First-principles data

DFT (PBE) gives the (10-10) surface of hcp Al (P63/mmc) (9.8 Å film) (remark: doubtful: it includes the strain energy of another functional's geometry) a surface energy of 0.88 J/m2. In experiments on Al (Fm-3m), the mean surface energy is 0.98 J/m² (crystal-vapor).